Calculated properties

r²SCAN predicts that BaZnGa2Al (I-4m2) (+2% uniaxial strain along [001], other dimensions held) has a mean distance to the closest neighbouring atom of 2.824 Å, a minimum distance from Al to its nearest neighbors of 2.672 Å and a longest Al–neighbour distance in the first coordination sphere of 2.672 Å.
HSE predicts that CdAs2 (I4122) (-4.5% biaxial strain in the (110) plane, other dimensions held) has a mean distance to the closest neighbouring atom of 2.483 Å, a minimum distance from As to its nearest neighbors of 2.408 Å and a longest As–neighbour distance in the first coordination sphere of 2.648 Å.